Compound	Theory	Formation energy [eV per atom]
filled skutterudite ThRu4P12	r²SCAN	-0.78